DFT results

[SOGGA11] As2 Cu2 K3 Na1 in Pm, neutral missing arsenic atom (9-fold site), simulation box of 32 atoms: theoretical largest energy gap near the Fermi level = 1.034 eV, theoretical energy gap between occupied and unoccupied states = 0.000 eV